r2SCAN meta-GGA predicts that an O atom (bonded to 2 Ga and 1 Zn; 2.73 Å from the defect) at interstitial H (charge -1; as H on metal; nearest metals Zn at 1.6 Å, Ga at 1.8 Å, Ga at 2.7 Å, Ga at 2.8 Å and Ga at 2.8 Å) in amorphous Ga-Zn oxide (Ga:Zn = 5:1) (remark: such values missed their lab check; a learned potential made the glass; usually not the lowest form at this charge) has a ¹⁷O quadrupolar coupling constant C_Q of 5.78 MHz and a ηQ of 0.51.
HSE06 on r2SCAN geometries predicts that an O atom (bonded to 1 In and 2 Ga; 2.97 Å from the defect) at interstitial H (charge +1; as a hydroxyl; nearest metals In at 2.5 Å, Ga at 2.6 Å, In at 2.6 Å, Ga at 2.8 Å and In at 2.8 Å) in In-Ga-O in the amorphous phase (In:Ga at. ratio 2:1) (remark: such values missed their lab check; a learned potential made the glass) has a ¹⁷O quadrupolar coupling constant C_Q of 5.75 MHz.
r2SCAN meta-GGA predicts that an O atom (bonded to 3 In at 2.04 to 2.30 Å) in In-Ga-O in the amorphous phase (In:Ga at. ratio 1:2) (pristine, quenched model 6) (remark: such values missed their lab check; a learned potential made the glass) has a ¹⁷O quadrupolar coupling constant C_Q of 5.79 MHz and a ηQ of 0.51.
r2SCAN meta-GGA predicts that an O atom (bonded to 2 In and 2 Ga; 3.35 Å from the defect) at an O vacancy holding one H (charge -1; as H on metal; the missing O was bonded to 2 In and 2 Ga; nearest metals Ga at 2.3 Å, In at 2.3 Å, Ga at 2.5 Å, In at 2.7 Å and Ga at 2.8 Å) in In-Ga-O in the amorphous phase (In:Ga at. ratio 1:1) (remark: such values missed their lab check; a learned potential made the glass; it may ionize in a larger cell; metals trap two of the electrons, and in HSE06 such forms are almost never as stable as charge +1) has a ¹⁷O quadrupolar coupling constant C_Q of -3.46 MHz and a ηQ of 0.52.
LAK on r2SCAN geometries predicts that an O atom (bonded to 4 Zn; 3.28 Å from the defect) at interstitial H (charge -1; as H on metal; nearest metals Zn at 1.7 Å, Zn at 1.8 Å, Zn at 2.9 Å, Zn at 2.9 Å and In at 3.1 Å) in In-Ga-Zn oxide (amorphous, 5:1:6 metal atomic ratio) (remark: such values missed their lab check; a learned potential made the glass; usually not the lowest form at this charge) has a ¹⁷O quadrupolar coupling constant C_Q of -2.05 MHz.
LAK on r2SCAN geometries gives an O atom (bonded to 3 Ga; 3.48 Å from the defect) at an O vacancy holding one H (charge +1; as H on metal; the missing O was bonded to 3 Ga; nearest metals Ga at 1.9 Å, Ga at 2.2 Å, Ga at 2.2 Å, Ga at 3.2 Å and Ga at 3.4 Å) in amorphous Ga2O3 (remark: such values missed their lab check; a learned potential made the glass) a ¹⁷O quadrupolar coupling constant C_Q of 5.79 MHz.
HSE06 on r2SCAN geometries gives an O atom (bonded to 1 In and 3 Zn at 1.96 to 2.16 Å) in In-Zn-O in the amorphous phase (In:Zn at. ratio 1:5) (pristine, quenched model 4) (remark: such values missed their lab check; a learned potential made the glass) a ¹⁷O quadrupolar coupling constant C_Q of -3.38 MHz.
HSE06 on r2SCAN geometries predicts that an O atom (bonded to 2 In and 1 Ga; 2.60 Å from the defect) at an O vacancy holding one H (charge -1; as H on metal; the missing O was bonded to 1 In and 2 Ga; nearest metals In at 1.8 Å, Ga at 1.8 Å, Ga at 2.4 Å, Zn at 2.8 Å and In at 2.9 Å) in In-Ga-Zn oxide (amorphous, 2:3:1 metal atomic ratio) (remark: such values missed their lab check; a learned potential made the glass; metals trap two of the electrons, and in HSE06 such forms are almost never as stable as charge +1) has a ¹⁷O quadrupolar coupling constant C_Q of 5.34 MHz.
r2SCAN meta-GGA predicts that an O atom (bonded to 2 In and 2 Zn at 1.91 to 2.24 Å) in In-Zn-O in the amorphous phase (In:Zn at. ratio 2:1) (pristine, quenched model 7) (remark: such values missed their lab check; a learned potential made the glass) has a ¹⁷O quadrupolar coupling constant C_Q of 2.39 MHz and a ηQ of 0.53.
HSE06 on r2SCAN geometries gives an O atom (bonded to 4 Zn; 3.82 Å from the defect) at interstitial H (charge +1; as a hydroxyl; nearest metals Zn at 2.3 Å, Zn at 2.5 Å, Zn at 2.5 Å, Zn at 2.6 Å and Zn at 2.7 Å) in amorphous Ga-Zn oxide (Ga:Zn = 1:5) (remark: such values missed their lab check; a learned potential made the glass; the sign means little, as η is near 1) a ¹⁷O quadrupolar coupling constant C_Q of -2.04 MHz.
HSE06 on r2SCAN geometries predicts that an O atom (bonded to 4 Zn; 2.45 Å from the defect) at interstitial H (charge -1; as a hydroxyl; nearest metals Zn at 2.4 Å, Zn at 2.4 Å, Ga at 2.6 Å, In at 2.7 Å and Ga at 3.0 Å) in amorphous In-Ga-Zn oxide (In:Ga:Zn = 1:3:6) (remark: such values missed their lab check; a learned potential made the glass; metals trap two of the electrons, and in HSE06 such forms are almost never as stable as charge +1; includes a lasting rearrangement of the glass; the sign means little, as η is near 1) has a ¹⁷O quadrupolar coupling constant C_Q of -3.39 MHz.
r2SCAN meta-GGA gives an O atom (bonded to 4 In; 3.34 Å from the defect) at an O vacancy holding one H (charge -1; as H on metal; the missing O was bonded to 3 In and 1 Zn; nearest metals In at 2.1 Å, In at 2.1 Å, Zn at 2.2 Å, In at 2.6 Å and Zn at 3.7 Å) in In-Ga-Zn oxide (amorphous, 10:1:1 metal atomic ratio) (remark: such values missed their lab check; a learned potential made the glass; it may ionize in a larger cell; metals trap two of the electrons, and in HSE06 such forms are almost never as stable as charge +1; the sign means little, as η is near 1) a ¹⁷O quadrupolar coupling constant C_Q of -2.54 MHz and a ηQ of 0.99.